When tetragonal PbTiO₃ with In replacing Ti at a head-to-tail 90° (101) domain wall (defect of charge -1 located at (0.5, 0.5, 0.5) in the paraelectric parent cell, one per 89 Å² of wall area) is calculated with PBEsol on r2SCAN+rVV10 geometries (remark: not checked against measurements; a lower bound), the Eb of the pristine domain wall (same wall area) is 0.047 eV.
We ran r2SCAN meta-GGA on an In atom (bonded to 6 O at 2.11 to 2.34 Å) in amorphous oxide of In and Ga in the atomic ratio 2:1 (no defects, quench #1) (remark: such values missed their lab check, which had only other elements; a learned potential made the glass) and found that its ¹¹⁵In quadrupole coupling C_Q (eQV_zz/h) is -93 MHz and its η (EFG) is 0.82.
When an isolated pair of neutral Al and Rb atoms (lowest electronic state found, spin-unrestricted) is calculated with scalar-relativistic r2SCAN, the number of excess majority-spin electrons at a distance of 0.2 Å is 0.00, the number of excess majority-spin electrons at a distance of 0.25 Å is 2, the number of excess majority-spin electrons at a distance of 0.3 Å is 4, the number of excess majority-spin electrons at a distance of 0.35 Å is 4, the number of excess majority-spin electrons at a distance of 0.4 Å is 2 and the number of excess majority-spin electrons at a distance of 0.45 Å is 0.00.
We ran a collision-limit estimate on CCSD(T)//PBE0-D3(BJ) on the gas-phase reaction HfCl3(NEt2) → HfCl2(NEt2) + Cl (remark: not checked against measurements) and found that its log10 of an upper bound on the high-pressure rate constant in s⁻¹ at 200 °C is -39.3, its log10 of an upper bound on the high-pressure rate constant in s⁻¹ at 300 °C is -29.5 and its log10 of an upper bound on the high-pressure rate constant in s⁻¹ at 400 °C is -22.5.
We ran scalar-relativistic LDA on an isolated C⁰–Sn⁰ atom pair (lowest-energy electronic solution found, vs. two non-interacting atoms) (remark: not checked against measurements) and found that its interatomic potential energy U(r) at r = 1 Å is 46.54 eV, its interatomic potential energy U(r) at r = 1.1 Å is 28.29 eV, its interatomic potential energy U(r) at r = 1.2 Å is 16.35 eV, its interatomic potential energy U(r) at r = 1.3 Å is 8.474 eV, its interatomic potential energy U(r) at r = 1.4 Å is 3.332 eV and its interatomic potential energy U(r) at r = 1.5 Å is 0.081 eV.
We ran optB88-vdW on rev-vdW-DF2 geometries on an ordered monolayer of the carboxylic acid C3H6O2 (R-COOH → RCOO* + ½ H2, R = ethyl) on bare Mo(110) (3.58 molecules per nm², 1 per cell) (remark: this kind of calculation missed its lab check; such changes were mostly too negative; noisy by about 0.05 eV; a carboxylate has bent over, and binds through its carbon too) and found that its ΔΦ is -0.90 eV.
We ran PBEsol ΔSCF on r2SCAN+rVV10 geometries on a C atom (bonded to 3 H and Pt; one of 2 alike) of gaseous (1,5-cyclooctadiene)dimethylplatinum (PtMe2(cod)) (isolated-molecule calculation) (remark: its lab check passed, but lacked some of these elements) and found that its binding energy Eb of the carbon 1s level with respect to the vacuum level on a scale anchored to one measured peak is 288.92 eV and its C 1s XPS peak shift in binding energy, referenced to C with 4 bonded H neighbours in CH₄ vapour is -1.92 eV.
When solid Hf(C12H26N2O2)(OiPr)2 (C12H26N2O2 has SMILES CN(CCN(C)CC(C)(C)[O-])CC(C)(C)[O-]) (molecular crystal, space group P-1, 2 formula units per primitive cell, hypothetical packing copied from the Ti analogue) is calculated with r2SCAN-D4//rev-vdW-DF2 (remark: the same calculation in rev-vdW-DF2 missed its lab check on differences between like compounds), the static energy of sublimation ΔE_sub, phonons and molecular vibrations excluded is 108.7 kJ/mol, the molar enthalpy of sublimation at T = 298 K, taken as the electronic sublimation energy minus 2RT is 103.8 kJ/mol and the D4 London dispersion contribution to the sublimation energy (no vibrations) is 74.9 kJ/mol.